amorphous InGaZnO4 quenched at 270 K/ps, O atom (neighbours Ga at 1.98 Å (which has 5 O), In at 2.07 Å (4 O), In at 2.08 Å (5 O); 3.18 Å from the defect) at an O vacancy (charge +2; the missing O was bonded to 2 In, 1 Ga and 1 Zn; nearest metals In at 2.3 Å, Zn at 2.5 Å, In at 3.0 Å, Ga at 3.3 Å and Ga at 3.4 Å) by LAK ΔSCF on r2SCAN geometries (remark: not checked against measurements; a learned potential made the glass; includes a lasting rearrangement of the glass; without the cell's charged background, about 0.2 eV higher per unit of positive charge) -> O 1s XPS binding energy shift vs. the mean over O atoms in the defect-free film -0.02 eV
ScOs2 in P63/mmc by RPBE + Boltzmann transport (remark: the same calculation in r2SCAN missed its lab check; the mean free path is too short for Boltzmann transport to be reliable) -> ρ_a(673 K), phonon-limited 236 uOhm cm, c-axis phonon-limited resistivity at 673 K 86.7 uOhm cm, ρ_ph,avg at 673 K (average over directions) 150 uOhm cm
homogeneous gas reaction SiH3Cl + H → SiH3 + HCl (abstraction by H) by r2SCAN-D4//ωB97X-D3(BJ) -> enthalpy of reaction at 298 K 17.3 kJ mol⁻¹
aqueous reaction Ge(OH)3-OH + HF (Ge-O bond cleavage), associative pathway, 3 additional explicit waters, etchant concentration 1 mol/L by DLPNO-CCSD(T)/CBS//B3LYP-D4 plus ωB97M-V/SMD solvation (remark: this method missed its lab check) -> activation free energy at 25 °C (largest rise from the reactants or any earlier minimum) 52.2 kJ mol⁻¹, log₁₀(k_TST/s⁻¹) per bond (25 °C, [etchant] = 1 M) 3.7